First-principles data

## HfMo3N2 (space group P4mm)
PBEsol results
bulk modulus K: 295 GPa

## C7H8S (space group P21), +2.4% biaxial strain parallel to (010)
LDA results
electron band mass: 1.59 m₀